We ran r2SCAN on crystalline Si$_3$Ge (P-4m2) with 2.5×10²⁰ cm⁻³ of As impurities at 2.08% Ge-site occupancy (ordered alloy, periodic array of neutral dopants, at the undoped r2SCAN lattice) (remark: the same calculation in HSE06 missed its lab check) and found that its change from spin-orbit coupling in the optical effective mass (undoped host with as many electrons in rigid bands) is 0.0 %.
We ran r2SCAN on GaN (P63mc) with Zn on 1.39% of the Ga sites (6.1×10²⁰ cm⁻³) (periodic array of neutral dopants, at the undoped r2SCAN lattice) (remark: the same calculation in HSE06 missed its lab check) and found that its change from spin-orbit coupling in the optical effective mass (undoped host with as many holes in rigid bands) is 0.0 %.
When carbon-doped InP (F-43m) with a dopant concentration of 3.1×10²⁰ atoms/cm³ (1.56% of the phosphorus replaced) (periodic array of neutral dopants, at the undoped r2SCAN+rVV10 lattice) is calculated with r2SCAN (remark: the same calculation in HSE06 missed its lab check), the change from spin-orbit coupling in the optical effective mass (undoped host with as many holes in rigid bands) is 14 %.
When crystalline Si$_3$Ge (P-4m2) with 2.5×10²⁰ cm⁻³ of Te impurities at 2.08% Ge-site occupancy (ordered alloy, periodic array of neutral dopants, at the undoped r2SCAN lattice) is calculated with r2SCAN (remark: the same calculation in HSE06 missed its lab check), the change from spin-orbit coupling in the optical effective mass (undoped host with as many electrons in rigid bands) is 0.0 %.
We ran r2SCAN on 1.56 at.% Tl-substituted Ge (Fd-3m, impurity density 6.8×10²⁰ cm⁻³) (periodic array of neutral dopants, at the undoped r2SCAN lattice, conduction band edge taken at L) (remark: the same calculation in HSE06 missed its lab check) and found that its change from spin-orbit coupling in the optical effective mass (undoped host with as many holes in rigid bands) is 14 %.
We ran r2SCAN on hexagonal SiC (4H, P6₃mc) containing 3.8×10²⁰ As atoms/cm³ in place of 0.781% of the C atoms (periodic array of neutral dopants, site beside 4 Si (hexagonal), at the undoped r2SCAN lattice, site symmetry 3m) (remark: the same calculation in HSE06 missed its lab check; another form is close in energy, and other methods may prefer it) and found that its change from spin-orbit coupling in the optical effective mass (undoped host with as many electrons in rigid bands) is 0.0 %.
We ran r2SCAN on 3C-SiC (F-43m) with P on 6.25% of the Si sites (3.0×10²¹ cm⁻³) (periodic array of neutral dopants, at the undoped r2SCAN lattice) (remark: the same calculation in HSE06 missed its lab check) and found that its change from spin-orbit coupling in the optical effective mass (undoped host with as many electrons in rigid bands) is 0.0 %.
When ZnO (P63mc) with Al on 6.25% of the Zn sites (2.6×10²¹ cm⁻³) (periodic array of neutral dopants, at the undoped r2SCAN lattice) is calculated with r2SCAN (remark: the same calculation in HSE06 missed its lab check), the change from spin-orbit coupling in the optical effective mass (undoped host with as many electrons in rigid bands) is 0.0 %.
When ZnO (space group P63mc) doped with 1.2×10²¹ cm⁻³ Ga (2.78% of the Zn sublattice) (periodic array of neutral dopants, at the undoped r2SCAN lattice) is calculated with r2SCAN (remark: the same calculation in HSE06 missed its lab check), the change from spin-orbit coupling in the optical effective mass (undoped host with as many electrons in rigid bands) is 0.0 %.
When silicon-doped InAs (F-43m) with a dopant concentration of 2.8×10²⁰ atoms/cm³ (1.56% of the arsenic replaced) (periodic array of neutral dopants, at the undoped r2SCAN+rVV10 lattice) is calculated with r2SCAN (remark: the same calculation in HSE06 missed its lab check), the change from spin-orbit coupling in the optical effective mass (undoped host with as many holes in rigid bands) is 21 %.
When bulk InP (F-43m) in which Mg substitutes for 6.25% of the In (N_Mg = 1.2×10²¹ cm⁻³) (periodic array of neutral dopants, at the undoped r2SCAN+rVV10 lattice) is calculated with r2SCAN (remark: the same calculation in HSE06 missed its lab check), the change from spin-orbit coupling in the optical effective mass (undoped host with as many holes in rigid bands) is 4 %.
We ran r2SCAN on ZnO (P63mc) with In on 2.78% of the Zn sites (1.2×10²¹ cm⁻³) (periodic array of neutral dopants, at the undoped r2SCAN lattice) (remark: the same calculation in HSE06 missed its lab check) and found that its change from spin-orbit coupling in the optical effective mass (undoped host with as many electrons in rigid bands) is 0.0 %.
We ran r2SCAN on bulk InAs (F-43m) in which Sn substitutes for 6.25% of the In (N_Sn = 1.1×10²¹ cm⁻³) (periodic array of neutral dopants, at the undoped r2SCAN+rVV10 lattice) (remark: the same calculation in HSE06 missed its lab check) and found that its change from spin-orbit coupling in the optical effective mass (undoped host with as many electrons in rigid bands) is 0.0 %.
When InP (F-43m) with Cd on 3.7% of the In sites (7.3×10²⁰ cm⁻³) (periodic array of neutral dopants, at the undoped r2SCAN+rVV10 lattice) is calculated with r2SCAN (remark: the same calculation in HSE06 missed its lab check), the change from spin-orbit coupling in the optical effective mass (undoped host with as many holes in rigid bands) is 7 %.
We ran r2SCAN on crystalline Si$_3$Ge (P-4m2) with 7.5×10²⁰ cm⁻³ of In impurities at 2.08% Si-site occupancy (ordered alloy, periodic array of neutral dopants, site beside 2 Si and 2 Ge, at the undoped r2SCAN lattice, site symmetry mm2) (remark: the same calculation in HSE06 missed its lab check; another form is close in energy, and other methods may prefer it) and found that its change from spin-orbit coupling in the optical effective mass (undoped host with as many holes in rigid bands) is 5 %.
We ran r2SCAN on InP (F-43m) with Si on 3.7% of the In sites (7.3×10²⁰ cm⁻³) (periodic array of neutral dopants, at the undoped r2SCAN+rVV10 lattice) (remark: the same calculation in HSE06 missed its lab check) and found that its change from spin-orbit coupling in the optical effective mass (undoped host with as many electrons in rigid bands) is 1 %.